Task: estimate the DD-PBE0 on HSE06 geometries result for the In(Hf)-F(O) complex in monoclinic HfO₂ (charge -1, spin 1/2, on the O site with 3 Hf at a mean 2.08 Å, about C1 symmetry, nucleus: O with 2 Hf at 1.97 to 2.06 Å and 1 In at 2.16 Å, 2.16 Å from the atom with the most spin) (remark: this charge is never the stable one).
Answer: isotropic ¹⁷O hyperfine constant A_iso -84.1 MHz, ¹⁷O anisotropic hfi parameter (A∥ − a)/2 -6.23 MHz, ¹⁷O C_Q -1.50 MHz and spin-up minus spin-down electron count in the atom's Voronoi cell 0.053 electrons

Q: What does ωB97M-V//ωB97X-D3(BJ) give for gas-phase abstraction from Al(C₂H₅)₃ by atomic chlorine to form Al(C₂H₄)(C₂H₅)₂ and HCl?
A: The H(products) − H(reactants) at 298 K is -71.5 kJ/mol, the Gibbs free energy of reaction at 100 °C and 1 bar is -78.3 kJ/mol, the Gibbs free energy of reaction at 200 °C and 1 bar is -81.0 kJ/mol, the Gibbs free energy of reaction at 300 °C and 1 bar is -84.0 kJ/mol and the Gibbs free energy of reaction at 400 °C and 1 bar is -87.0 kJ/mol.

Task: estimate the ωB97M-V/C-PCM//B3LYP-D4 result for the aqueous reaction of HF with SiF₃–NHSiH₃ (a molecular model of silicon nitride) to cleave the Si–N linkage (1 further explicit water, etchant at 1 mol/L, associative path) (remark: this method missed its lab check; rough, as its top isn't a saddle; ωB97M-V's Si-N barriers are far below those from measured etch rates).
Answer: ΔG‡(25 °C, largest rise from reactants or any earlier minimum) 64.5 kJ/mol and log10 k (Eyring, per bond, k in s⁻¹, 25 °C, 1 M etchant) 1.5

Q: What does r2SCAN give for cleavage through a sheet of interstitial C in the (100) plane of TiN (Fm3̄m) (2.79 C per nm² or 1 per 4 primitive cells of the plane, neutral cell, cut between atomic planes 2.12 Å apart, with Ti and N outermost on both sides, with C in the crystal before cleaving)?
A: The partial charge on carbon from Bader analysis is -0.40 e, the minimum C-N distance is 1.266 Å and the length increase ΔL perpendicular to the sheet is 0.38 Å.